Simulation summary

crystal; space group; system; method; remark; formation enthalpy [eV]
Al₂As₄In₅Sb₃; Cm; neutral antisite As on the Sb sublattice (As_Sb) (next to 4 In), supercell size: 28 atoms, reference: pure elements; DFT-LDA; doubtful: it includes the strain energy of another functional's geometry; -0.15
ordered HfSnS₁.₅Se₂.₅; P3m1; neutral Hf vacancy (V_Hf) (next to 6 Se), supercell size: 36 atoms, reference: pure elements; r2SCAN+D3(BJ); -; 8.22
Sc2InAlN4; Cmmm; neutral Al-on-In antisite, 48-atom cell, from the pure elements; rev-vdW-DF2; doubtful: it includes the strain energy of another functional's geometry; -2.63
BiInS₄Zn; Imma; neutral Zn vacancy (V_Zn), supercell size: 28 atoms, reference: pure elements; PET-OMat-S (machine-learned potential); -; 2.65
ordered CdS₀.₅Te₀.₅; R3m; neutral antisite Cd on the Te sublattice (Cd_Te) (site 2 of 4), supercell size: 48 atoms, reference: pure elements; SevenNet-l3i5 (machine-learned potential); -; 1.92
CdTe₃Zn₂; C222₁; neutral Zn vacancy (V_Zn) (site 2 of 2), supercell size: 24 atoms, reference: pure elements; MS-PBEl; doubtful: it includes the strain energy of another functional's geometry; 2.39
GeSi₂; P2/m; neutral Ge vacancy (V_Ge) (site 1 of 2), supercell of 48 atoms, under germanium-rich conditions; HSE06 hybrid DFT; doubtful: it includes the strain energy of another functional's geometry; 4.15
InRu₃Ta₂; P4/mmm; neutral In vacancy (V_In), supercell size: 24 atoms, reference: pure elements; r2SCAN meta-GGA; -; 1.16
ScGa3Al2N6; R3; neutral Ga interstitial, 48-atom cell, from the pure elements; SevenNet-0 (machine-learned potential); -; 5.11
AsSTh; P4/nmm; neutral S vacancy (V_S), supercell size: 24 atoms, reference: pure elements; GGA-PBEsol; -; 4.57
GeSi₅Sn₆; P3m1; neutral Sn vacancy (V_Sn) (site 3 of 6), supercell size: 36 atoms, reference: pure elements; r2SCAN+rVV10; doubtful; 0.63
AuCo₄Nb; F-43m; neutral interstitial H (Hᵢ), supercell size: 24 atoms, reference: pure elements; SevenNet-l3i5 (machine-learned potential); -; 0.12
AsCa₂Rh₃; R-3m; neutral As vacancy (V_As), supercell size: 24 atoms, reference: pure elements; r2SCAN+D3(BJ)-ATM; -; 4.15
ordered Ga₀.₂₅Al₀.₇₅N; P-4m2; neutral N vacancy (V_N) (next to 2 Al and 2 Ga), supercell size: 32 atoms, reference: pure elements; r2SCAN+rVV10; -; 5.18
Sc3PdGa5; P31m; neutral Ga interstitial, 27-atom cell, from the pure elements; r2SCAN meta-GGA; -; 3.31
ordered Hf₀.₅Ti₀.₅I₃; P-31m; neutral interstitial Ar (Arᵢ), supercell size: 24 atoms, reference: pure elements; MACE-MPA-0 (machine-learned potential); doubtful: it includes the strain energy of another functional's geometry; 1.29
InGaSe2; P-6m2; neutral In-on-Se antisite (site 1 of 4), 48-atom cell, from the pure elements; r2SCAN+D3(BJ); -; 3.02
Ca₂CoNi₃P₄; P-4m2; neutral Co vacancy (V_Co), supercell size: 40 atoms, reference: pure elements; GGA-PBEsol; -; 1.10
Co₄FePt₅; Pmmm; neutral Pt vacancy (V_Pt) (site 2 of 3), supercell size: 40 atoms, reference: pure elements; SOGGA; doubtful: it includes the strain energy of another functional's geometry; 2.88
Al₃TiZr₂; P6₃/mmc; neutral antisite Zr on the Ti sublattice (Zr_Ti), supercell size: 36 atoms, reference: pure elements; HSE06 hybrid DFT; doubtful: it includes the strain energy of another functional's geometry; 0.52
GeNiPd; P4/nmm; neutral antisite Ge on the Pd sublattice (Ge_Pd), supercell size: 24 atoms, reference: pure elements; r2SCAN+rVV10; -; 2.66
Ba₆F₂NO₃; C2/m; neutral O vacancy (V_O) (site 1 of 2), supercell size: 36 atoms, reference: pure elements; DFT-LDA; doubtful: it includes the strain energy of another functional's geometry; 6.86
Ru5Si3; P63/mcm; neutral Ru-on-Si antisite, 32-atom cell, Si-rich; r2SCAN meta-GGA; -; 4.14
Ge5Si2; R3m; neutral Ge vacancy (site 3 of 10), 42-atom cell, Si-rich; rVV10; doubtful: it includes the strain energy of another functional's geometry; 1.25
Ca₅S₈Y₃; R-3m; neutral interstitial N (Nᵢ), supercell size: 32 atoms, reference: pure elements; MACE-MPA-0 (machine-learned potential); -; 0.83
C₂Nb₄SnZn; P-6m2; neutral antisite Zn on the Sn sublattice (Zn_Sn), supercell size: 32 atoms, reference: pure elements; r2SCAN meta-GGA; doubtful; -0.42
CdHg₂Te₆Zn₃; Cm; neutral Hg vacancy (V_Hg) (site 2 of 2), supercell size: 36 atoms, reference: pure elements; HSE06 hybrid DFT; doubtful: it includes the strain energy of another functional's geometry; 2.54
CaMnP₂Rh; I-4m2; neutral interstitial O (Oᵢ), supercell size: 25 atoms, reference: pure elements; GGA-PBEsol; -; -1.35
Ag₃Co₃CuIr; P-4m2; neutral antisite Ag on the Ir sublattice (Ag_Ir), supercell size: 32 atoms, reference: pure elements; PET-OMat-S (machine-learned potential); -; -0.66
GaBP2; Pm; neutral Li interstitial, 24-atom cell, from the pure elements; PET-OMat-S (machine-learned potential); -; 0.41
Si₁₁Sn; C222; neutral antisite Sn on the Si sublattice (Sn_Si) (site 5 of 5), supercell of 24 atoms, under tin-rich conditions; PET-MAD-S 1.6 (machine-learned potential); -; 0.69
HfScZr₆; Amm2; neutral Sc vacancy (V_Sc), supercell size: 32 atoms, reference: pure elements; GGA-PBEsol; -; 2.59